Simulation summary

compound, space group, system, method, remark, result
Al4 Co1 Cu3 Ta4, Amm2, 10 GPa, PBEsol, -, density of states within about 0.4 eV of the Fermi level 0.709 states/eV per atom
MnH2, I4/mmm, at 15 GPa, r2SCAN, not the ground state, density of states within about 0.4 eV of the Fermi level 0.344 states/eV per atom; largest spin moment on one atom 2.667 μB
Co2 Fe3 Ni1 Pt6, Amm2, -, OFR2, -, density of states within about 0.4 eV of the Fermi level 0.872 states/eV per atom; spin polarisation near the Fermi level -43.73 %; largest spin moment on one atom 3.062 μB
Al1 Ru1 Ti1, Amm2, +3% axial strain in the [001] direction, PBEsol, -, "density of states within about 0.4 eV of the Fermi level 0.993 states/eV per atom; energy relative to the unstrained cell 7.475 meV/atom; uniaxial stress, positive in tension 5.465 GPa"
S1 Se1 Ta1, R3m, "R3m-ordered, unlike-pair fraction 15%", LDA, -, density of states within about 0.4 eV of the Fermi level 0.666 states/eV per atom
Cu2 Sn2 Te3, P2₁/c, -, rev-vdW-DF2, -, density of states within about 0.4 eV of the Fermi level 0.267 states/eV per atom
C4 Ge5 Si7, Pm, -, GFN1-xTB (tight binding), -, density of states within about 0.4 eV of the Fermi level 0.081 states/eV per atom
Au1 Bi3 Co1 Cu1, P3̄m1, 6 GPa, mTASK, -, density of states within about 0.4 eV of the Fermi level 0.509 states/eV per atom
HfSnSe2Te2, P3m1, at 1.5 GPa, mBEEF, -, density of states within about 0.4 eV of the Fermi level 0.219 states/eV per atom
Al1 N4 P4 Sb7, P3m1, with the lattice vectors of In₇AlN₄P₄, PBEsol, -, density of states within about 0.4 eV of the Fermi level 0.345 states/eV per atom
alpha-cobalt metal, P6₃/mmc, 90-degree spiral spin configuration, PBEsol, doubtful, density of states within about 0.4 eV of the Fermi level 1.683 states/eV per atom; energy relative to the parallel start 121.4 meV per Co atom
Co3 Ge1 Hf2, P6₃/mmc, -, PBEsol, -, density of states within about 0.4 eV of the Fermi level 0.909 states/eV per atom; shear modulus (Hill average) 90.17 GPa; Young's modulus (Hill average) 235.7 GPa; elastic constant C11 368.6 GPa; elastic constant C12 100.8 GPa; elastic constant C13 131.3 GPa
S8 Ti1 V2 W1, Pmm2, -, v2-sregTM, -, density of states within about 0.4 eV of the Fermi level 0.426 states/eV per atom; spin polarisation near the Fermi level 22.31 %; largest spin moment on one atom 0.805 μB
Au2 V1, Cmcm, "(001) plane strained biaxially by -1.5%, remaining dimensions unchanged", r2SCAN, "doubtful: the cells may differ in a second way, such as a distortion that only some of them made, so their differences needn't come from the stated change", density of states within about 0.4 eV of the Fermi level 0.596 states/eV per atom
niobium monophosphide, Pnma, -, rev-vdW-DF2, -, density of states within about 0.4 eV of the Fermi level 0.518 states/eV per atom
TiNb3SSe7, Pm, -, r2SCAN+D3(BJ), "doubtful: a missing or small moment may come from starting with too little spin, or none", density of states within about 0.4 eV of the Fermi level 0.514 states/eV per atom; spin polarisation near the Fermi level 17.85 %; largest spin moment on one atom 0.469 μB
Ba4 Bi1 O6, R3̄c, ε_biax = +2.4% in the (101̄0) plane, r2SCAN+D3(BJ)-ATM, -, density of states within about 0.4 eV of the Fermi level 0.235 states/eV per atom
Mg3 Pb4 S7, R3̄m, 6 GPa, MGGAC, -, density of states within about 0.4 eV of the Fermi level 0.047 states/eV per atom
Fe1 Mo1 P2 Sr1, I4̄m2, parallel spin alignment, r2SCAN, -, density of states within about 0.4 eV of the Fermi level 0.438 states/eV per atom; spin polarisation near the Fermi level -13.49 %; largest spin moment on one atom 2.393 μB
Sc1 Zn4 Zr1, P6₃mc, -, rev-vdW-DF2, -, density of states within about 0.4 eV of the Fermi level 0.960 states/eV per atom
Co3 Pd1 S4 Se4, C2/m, -, rVV10, -, density of states within about 0.4 eV of the Fermi level 0.709 states/eV per atom
Fe1 Ga1 Mn1 W1, P4₂22, -, LDA, -, density of states within about 0.4 eV of the Fermi level 0.648 states/eV per atom
Lu5 Ti1 Zn6, Immm, -, HSE06, -, density of states within about 0.4 eV of the Fermi level 0.477 states/eV per atom; spin polarisation near the Fermi level -3.62 %; largest spin moment on one atom 1.575 μB
orthorhombic MnAl₆, -, under +2.4% shear between [001] and [100], HISS, -, density of states within about 0.4 eV of the Fermi level 0.205 states/eV per atom
C2 N1 Si3 W6, P2, ε_biax = -0.5% in the (001) plane, HSE06, -, "density of states within about 0.4 eV of the Fermi level 0.340 states/eV per atom; energy relative to the unstrained cell 1.168 meV/atom; mean in-plane stress, positive in tension -2.735 GPa"
As4 La2 Mn1 Pt3, P4̄m2, "AFM, alternating (001) planes", PBEsol, -, density of states within about 0.4 eV of the Fermi level 0.510 states/eV per atom; largest spin moment on one atom 3.373 μB; energy relative to the ferromagnetic start -8.50 meV per Mn atom
Pt3 Se7 Te1 Zr1, P3m1, 1 GPa, GFN1-xTB (tight binding), doubtful: it relaxed to a cell whose proportions differ from the given one's by over 8%, density of states within about 0.4 eV of the Fermi level 0.692 states/eV per atom
Fe2 Ni9 Si1, P4/mmm, -, optB88-vdW, -, density of states within about 0.4 eV of the Fermi level 0.908 states/eV per atom; spin polarisation near the Fermi level -43.62 %; largest spin moment on one atom 2.820 μB
As1 Ba2 Bi1 Cu2, P6̄m2, 0.5 GPa, LDA, -, density of states within about 0.4 eV of the Fermi level 0.237 states/eV per atom
C4 N5 S3, P1̄, +2% axial strain in the [010] direction, r2SCAN+D4, -, "density of states within about 0.4 eV of the Fermi level 0.181 states/eV per atom; energy relative to the unstrained cell 0.386 meV/atom; uniaxial stress, positive in tension 0.460 GPa"
B6 Sc1 Ti2, P6/mmm, -, r2SCAN+rVV10, -, density of states within about 0.4 eV of the Fermi level 0.189 states/eV per atom
Fe2 Mn1 Ni2 Pt1, P4mm, ε_biax = +1% in the (001) plane, r2SCAN, doubtful, density of states within about 0.4 eV of the Fermi level 0.622 states/eV per atom; largest spin moment on one atom 3.742 μB